First-principles data

| Compound | Case | Theory | Remark | Only stable charge [e] |
|---|---|---|---|---|
| α-arsenic selenide | oxygen substituting for selenium (O_Se), 4e Wyckoff site, 2 As neighbours, mean distance 2.41 Å | HSE06 | a lower state may be missing | 0.00 |